Simulation summary

DFT (LDA) predicts that the (110) surface of B2 RhSc (11.3 Å thin film) (remark: doubtful: it includes the strain energy of another functional's geometry) has an E_surf of 1.89 J m-2.

DFT (LDA) gives the (100) surface of HfSiSe in P4/nmm (3.6 Å film) (remark: doubtful: it includes the strain energy of another functional's geometry) an E_surf of 1.28 J m-2.

PET-OMat-S (machine-learned potential) gives the (0001) surface of GaInO3 in No. 148 (19.1 Å thin film) an E_surf of 1.01 J m-2.

r2SCAN+D3(BJ) gives the (110) surface of cubic BAs in No. 216 (10.2 Å thin film) (remark: doubtful: it includes the strain energy of another functional's geometry) an E_surf of 1.81 J m-2.

DFT (LDA) gives the (110) surface of rock salt InN in No. 225 (11.7 Å thin film) (remark: doubtful: it includes the strain energy of another functional's geometry) an E_surf of 1.76 J m-2.

PBE+D3 predicts that the (11-20) surface of Ba2Ag2PBi in No. 187 (9.4 Å thin film) (remark: doubtful: it includes the strain energy of another functional's geometry) has an E_surf of 0.75 J m-2.

MACE-MPA-0 (machine-learned potential) gives the (101) surface of ThCr2Si2-type LaCo2P2 in I4/mmm (7.1 Å film) an E_surf of 1.32 J m-2.

WC gives the (010) surface of SnZnAsP in No. 9 (8.1 Å thin film) (remark: doubtful: it includes the strain energy of another functional's geometry) an E_surf of 0.73 J m-2.

DFT-PBE predicts that the (100) surface of ZnMgTe2 in No. 31 (4.5 Å thin film) has an E_surf of 0.20 J m-2.

DFT-PBEsol predicts that the (11-20) surface of BiNaS2 in No. 166 (4.0 Å thin film) has an E_surf of 0.32 J m-2.

DFT-PBEsol gives the (001) surface of Ni3Pt2 in No. 12 (12.4 Å thin film) an E_surf of 2.48 J m-2.

PBEsol+D3 predicts that the (110) surface of zinc blende HgSe in No. 216 (4.3 Å thin film) (remark: doubtful: it includes the strain energy of another functional's geometry) has an E_surf of 0.30 J m-2.